Simulation summary

compound, case, method, remark, result
"In_As close to the HfO2–InAs(001) interface, InAs In-terminated", "8.2 Å into the InAs from interface 1, the upper cation-terminated (001) face of InAs against HfO2, at a site bonded to 4 In", HSE06, one site in one model; one charge is only metastable; includes a wider rearrangement of the stack; not converged with the cell's size; its depth differs with its charge; this method missed its lab check, transition level above valence band of InAs (+4/+2) -0.13 eV; transition level below conduction band of InAs (+4/+2) 0.37 eV; transition level above valence band of amorphous HfO2 (+4/+2) 2.43 eV; transition level below conduction band of amorphous HfO2 (+4/+2) 3.12 eV
As vacancy near the Al2O3/In-terminated InAs(001) interface, "2.0 Å into the InAs from interface 1, the upper cation-terminated (001) face of InAs against Al2O3, at a site bonded to 4 In", HSE06, one site in one model; one charge is only metastable; includes a wider rearrangement of the stack; the defect moves or rebonds away from this site; a charge may be bound only by the small cell; this method missed its lab check, transition level above valence band of InAs (0/-1) 1.02 eV; transition level below conduction band of InAs (0/-1) -0.78 eV; transition level above valence band of amorphous Al2O3 (0/-1) 3.37 eV; transition level below conduction band of amorphous Al2O3 (0/-1) 2.07 eV